First-principles data

formula; symmetry; theory; result
ordered W0.75Mo0.25N; Pm, No. 6; DFT-PBEsol; room-temperature resistivity 54 μΩ·cm
YAu2Ge2; I4/mmm, No. 139; DFT-r2SCAN; "unit-cell parameter a 4.332 Å; lattice parameter c 10.53 Å; ρ 10.55 g/cc; average nearest-neighbor distance ⟨dNN⟩ 2.655 Å; shortest center-to-vertex distance in the Ge coordination polyhedron 2.393 Å; longest Ge bond length in the first coordination shell 2.599 Å"
Na7TaO6; R3, No. 146; GW (G0W0@r²SCAN); calculated minimum direct energy gap 4.948 eV
SrGe2Cl6; C2/m, No. 12; r²SCAN+rVV10; average distance from Cl to its 3 nearest neighbors 2.791 Å